As2 La1 Mg2, (10$\bar{1}$1)-oriented slab, with a thickness of about 10 Å, orientation given in the ordered crystal's own axes / vdW-DF / work function: 4.1 eV
Ni3 Sb1(100) surface [I4/mmm], slab thickness = 3.7 Å / r2SCAN meta-GGA / work function: 4.6 eV
Ca8 In2 Pt1(001) surface [C2/m], slab thickness = 13.5 Å / r2SCAN+SOC / work function: 2.9 eV
Sc2TiAs3 [I4/mmm], (110) surface, 8.0 Å film / MVS / work function: 4.0 eV